We ran r2SCAN meta-GGA on an In atom (neighbours O at 2.09, 2.10, 2.14, 2.21 and 2.22 Å; nearest metal Ga at 2.99 Å; 3.76 Å from the defect) at an O vacancy holding one H (charge 0; as H on metal; the missing O was bonded to 1 In, 1 Ga and 1 Zn; nearest metals In at 1.7 Å, Zn at 2.2 Å, Zn at 3.2 Å, In at 3.4 Å and Ga at 3.4 Å) in a-InGaZnO₄ (low density, 4.75 g/cc) (remark: a learned potential made the glass; this form is never the stable one in HSE06) and found that its Ns↑ − Ns↓ in the atom's PAW sphere is 0.004 electrons, its p-orbital spin population in the atom's PAW sphere is 0.002 electrons and its net spin of d character in the atom's projector augmented-wave sphere is 0.000 electrons.